{"formula": "W2As3", "sg": "C2/m, #12", "case": "relaxed using the r2SCAN functional, b the shortest axis and a the longest", "xc": "PBEsol + Boltzmann transport with a constant mean free path", "remark": "the same calculation in r2SCAN missed its lab check", "apparent carrier concentration from the magnitude of the mean Hall coefficient at 295 K [×10²² cm⁻³]": 2.29, "μ_H/λ at 295 K (mean free path λ in nm) [cm² V⁻¹ s⁻¹]": 0.951}
{"formula": "SrPtSi", "sg": "P213, #198", "case": "r2SCAN-optimized geometry", "xc": "LAK + Boltzmann transport with a constant mean free path", "remark": "the same calculation in r2SCAN missed its lab check", "apparent carrier concentration from the magnitude of the mean Hall coefficient at 295 K [×10²² cm⁻³]": 0.541, "μ_H/λ at 295 K (mean free path λ in nm) [cm² V⁻¹ s⁻¹]": 2.83}
{"formula": "LuCoC2", "sg": "Amm2", "case": "r2SCAN structure, axes a < b < c", "xc": "r2SCAN + Boltzmann transport with a constant mean free path", "remark": "this method missed its lab check; the bands' parts of the mean Hall coefficient nearly cancel, so unequal scattering could change even its sign; so anisotropic that a polycrystal's value can lie far from the mean", "apparent carrier concentration from the magnitude of the mean Hall coefficient at 295 K [×10²² cm⁻³]": 6.29, "μ_H/λ at 295 K (mean free path λ in nm) [cm² V⁻¹ s⁻¹]": 0.470}
{"formula": "Mo2SbS2", "sg": "P21/m, #11", "case": "relaxed using the r2SCAN functional, b the shortest axis and c the longest", "xc": "PBEsol + Boltzmann transport with a constant mean free path", "remark": "the same calculation in r2SCAN missed its lab check; so anisotropic that a polycrystal's value can lie far from the mean", "apparent carrier concentration from the magnitude of the mean Hall coefficient at 295 K [×10²² cm⁻³]": 1.45, "μ_H/λ at 295 K (mean free path λ in nm) [cm² V⁻¹ s⁻¹]": 1.55}
{"formula": "CaPdIn4", "sg": "Cmcm, #63", "case": "at the r2SCAN equilibrium geometry, lattice constants ordered a < c < b", "xc": "LAK + Boltzmann transport with a constant mean free path", "remark": "the same calculation in r2SCAN missed its lab check", "apparent carrier concentration from the magnitude of the mean Hall coefficient at 295 K [×10²² cm⁻³]": 2.71, "μ_H/λ at 295 K (mean free path λ in nm) [cm² V⁻¹ s⁻¹]": 1.41}
{"formula": "Y3Os8B6", "sg": "Fmmm, #69", "case": "r²SCAN geometry, a < b < c setting", "xc": "r2SCAN with spin–orbit coupling + Boltzmann transport with a constant mean free path", "remark": "the same calculation in r2SCAN missed its lab check", "apparent carrier concentration from the magnitude of the mean Hall coefficient at 295 K [×10²² cm⁻³]": 3.40, "μ_H/λ at 295 K (mean free path λ in nm) [cm² V⁻¹ s⁻¹]": 0.845}
{"formula": "LaNiIn4", "sg": "Cmcm", "case": "r2SCAN structure, axes a < c < b", "xc": "LAK + Boltzmann transport with a constant mean free path", "remark": "the same calculation in r2SCAN missed its lab check", "apparent carrier concentration from the magnitude of the mean Hall coefficient at 295 K [×10²² cm⁻³]": 2.37, "μ_H/λ at 295 K (mean free path λ in nm) [cm² V⁻¹ s⁻¹]": 1.32}
{"formula": "Tl", "sg": "P63/mmc, #194", "case": "r2SCAN-optimized geometry", "xc": "LAK + Boltzmann transport with a constant mean free path", "remark": "the same calculation in r2SCAN missed its lab check", "apparent carrier concentration from the magnitude of the mean Hall coefficient at 295 K [×10²² cm⁻³]": 7.26, "μ_H/λ at 295 K (mean free path λ in nm) [cm² V⁻¹ s⁻¹]": 0.750}
{"formula": "Hf2Si", "sg": "I4/mcm", "case": "r2SCAN structure", "xc": "r2SCAN with spin–orbit coupling + Boltzmann transport with a constant mean free path", "remark": "the same calculation in r2SCAN missed its lab check; so anisotropic that a polycrystal's value can lie far from the mean", "apparent carrier concentration from the magnitude of the mean Hall coefficient at 295 K [×10²² cm⁻³]": 1.34, "μ_H/λ at 295 K (mean free path λ in nm) [cm² V⁻¹ s⁻¹]": 2.23}
{"formula": "Sc2Os5B4", "sg": "Pbam, #55", "case": "after r2SCAN structural relaxation, unit cell with c < a < b", "xc": "PBEsol + Boltzmann transport with a constant mean free path", "remark": "the same calculation in r2SCAN missed its lab check; so anisotropic that a polycrystal's value can lie far from the mean", "apparent carrier concentration from the magnitude of the mean Hall coefficient at 295 K [×10²² cm⁻³]": 0.635, "μ_H/λ at 295 K (mean free path λ in nm) [cm² V⁻¹ s⁻¹]": 2.19}
{"formula": "TiGeSb", "sg": "P4/nmm, #129", "case": "r2SCAN-optimized geometry", "xc": "HSE06 + Boltzmann transport with a constant mean free path", "remark": "the same calculation in r2SCAN missed its lab check; so anisotropic that a polycrystal's value can lie far from the mean", "apparent carrier concentration from the magnitude of the mean Hall coefficient at 295 K [×10²² cm⁻³]": 1.82, "μ_H/λ at 295 K (mean free path λ in nm) [cm² V⁻¹ s⁻¹]": 2.04}
{"formula": "Zr2CS MAX phase", "case": "r2SCAN-optimized geometry", "xc": "r2SCAN + Boltzmann transport with a constant mean free path", "remark": "this method missed its lab check; so anisotropic that a polycrystal's value can lie far from the mean", "apparent carrier concentration from the magnitude of the mean Hall coefficient at 295 K [×10²² cm⁻³]": 0.347, "μ_H/λ at 295 K (mean free path λ in nm) [cm² V⁻¹ s⁻¹]": 6.15}
{"formula": "Y2CuGe6", "sg": "Amm2, #38", "case": "relaxed using the r2SCAN functional, b the shortest axis and c the longest", "xc": "HSE06 + Boltzmann transport with a constant mean free path", "remark": "the same calculation in r2SCAN missed its lab check", "apparent carrier concentration from the magnitude of the mean Hall coefficient at 295 K [×10²² cm⁻³]": 0.724, "μ_H/λ at 295 K (mean free path λ in nm) [cm² V⁻¹ s⁻¹]": 3.43}
{"formula": "NbPt3", "sg": "Pmmn", "case": "r2SCAN structure, axes a < c < b", "xc": "r2SCAN with spin–orbit coupling + Boltzmann transport with a constant mean free path", "remark": "the same calculation in r2SCAN missed its lab check; so anisotropic that a polycrystal's value can lie far from the mean", "apparent carrier concentration from the magnitude of the mean Hall coefficient at 295 K [×10²² cm⁻³]": 1.95, "μ_H/λ at 295 K (mean free path λ in nm) [cm² V⁻¹ s⁻¹]": 1.90}
{"formula": "HfI3", "sg": "P63/mcm, #193", "case": "r2SCAN-optimized geometry", "xc": "r2SCAN with spin–orbit coupling + Boltzmann transport with a constant mean free path", "remark": "the same calculation in r2SCAN missed its lab check; without dispersion, so weakly bound layers or chains may lie too far apart; so anisotropic that a polycrystal's value can lie far from the mean", "apparent carrier concentration from the magnitude of the mean Hall coefficient at 295 K [×10²² cm⁻³]": 0.0618}
{"formula": "AuCu3-type YPt3", "case": "r2SCAN-optimized geometry", "xc": "LAK + Boltzmann transport with a constant mean free path", "remark": "the same calculation in r2SCAN missed its lab check", "apparent carrier concentration from the magnitude of the mean Hall coefficient at 295 K [×10²² cm⁻³]": 2.08, "μ_H/λ at 295 K (mean free path λ in nm) [cm² V⁻¹ s⁻¹]": 2.75}
{"formula": "LaCoSi3", "sg": "I4mm, #107", "case": "r2SCAN-optimized geometry", "xc": "HSE06 + Boltzmann transport with a constant mean free path", "remark": "the same calculation in r2SCAN missed its lab check", "apparent carrier concentration from the magnitude of the mean Hall coefficient at 295 K [×10²² cm⁻³]": 24.7, "μ_H/λ at 295 K (mean free path λ in nm) [cm² V⁻¹ s⁻¹]": 0.144}
{"formula": "LuRu2Si2", "sg": "I4/mmm", "case": "r2SCAN structure", "xc": "LAK + Boltzmann transport with a constant mean free path", "remark": "the same calculation in r2SCAN missed its lab check", "apparent carrier concentration from the magnitude of the mean Hall coefficient at 295 K [×10²² cm⁻³]": 4.01, "μ_H/λ at 295 K (mean free path λ in nm) [cm² V⁻¹ s⁻¹]": 1.21}
{"formula": "SrAg2", "sg": "Imma, #74", "case": "r²SCAN geometry, a < b < c setting", "xc": "r2SCAN with spin–orbit coupling + Boltzmann transport with a constant mean free path", "remark": "the same calculation in r2SCAN missed its lab check", "apparent carrier concentration from the magnitude of the mean Hall coefficient at 295 K [×10²² cm⁻³]": 1.81, "μ_H/λ at 295 K (mean free path λ in nm) [cm² V⁻¹ s⁻¹]": 1.84}
{"formula": "Mo2OsB2", "sg": "Pnnm, #58", "case": "after r2SCAN structural relaxation, unit cell with c < a < b", "xc": "HSE06 + Boltzmann transport with a constant mean free path", "remark": "the same calculation in r2SCAN missed its lab check", "apparent carrier concentration from the magnitude of the mean Hall coefficient at 295 K [×10²² cm⁻³]": 5.46, "μ_H/λ at 295 K (mean free path λ in nm) [cm² V⁻¹ s⁻¹]": 0.913}
{"formula": "LaRhGe2", "sg": "Cmcm, #63", "case": "after r2SCAN structural relaxation, unit cell with c < a < b", "xc": "r2SCAN + Boltzmann transport with a constant mean free path", "remark": "this method missed its lab check; so anisotropic that a polycrystal's value can lie far from the mean", "apparent carrier concentration from the magnitude of the mean Hall coefficient at 295 K [×10²² cm⁻³]": 3.40, "μ_H/λ at 295 K (mean free path λ in nm) [cm² V⁻¹ s⁻¹]": 1.24}
{"formula": "HfRhGe", "sg": "Pnma", "case": "r2SCAN structure, axes b < a < c", "xc": "HSE06 + Boltzmann transport with a constant mean free path", "remark": "the same calculation in r2SCAN missed its lab check", "apparent carrier concentration from the magnitude of the mean Hall coefficient at 295 K [×10²² cm⁻³]": 10.1, "μ_H/λ at 295 K (mean free path λ in nm) [cm² V⁻¹ s⁻¹]": 0.369}
{"formula": "Li2AuSn", "sg": "F-43m, #216", "case": "r2SCAN-optimized geometry", "xc": "r2SCAN + Boltzmann transport with a constant mean free path", "remark": "this method missed its lab check", "apparent carrier concentration from the magnitude of the mean Hall coefficient at 295 K [×10²² cm⁻³]": 2.72, "μ_H/λ at 295 K (mean free path λ in nm) [cm² V⁻¹ s⁻¹]": 1.92}
{"formula": "TaBe12", "sg": "I4/mmm", "case": "r2SCAN structure", "xc": "r2SCAN + Boltzmann transport with a constant mean free path", "remark": "this method missed its lab check", "apparent carrier concentration from the magnitude of the mean Hall coefficient at 295 K [×10²² cm⁻³]": 3.09, "μ_H/λ at 295 K (mean free path λ in nm) [cm² V⁻¹ s⁻¹]": 1.29}